{"compound": "MgHgS2", "space_group": "P-4m2", "method": "r2SCAN+D4", "E_form [eV atom⁻¹]": -0.97}
{"compound": "AuGa", "space_group": "P3m1", "method": "revTPSS", "remark": "doubtful: it includes the strain energy of another functional's geometry", "E_form [eV atom⁻¹]": -0.05}